crystal & theory & remark & ledge diffusion barrier, hopping at the foot of the step [eV] \\
\hline
isolated Ru adatom at the A step of stepped Zn(0001) (square microfacet) & DFT (PBEsol) & the same calculation in r2SCAN+rVV10 missed its lab check on barriers; the adatom is metastable, as it's lower once it enters or rearranges the surface; the adatom is partly embedded, or the surface buckles under it; probably depends on the cell's size & 0.647 \\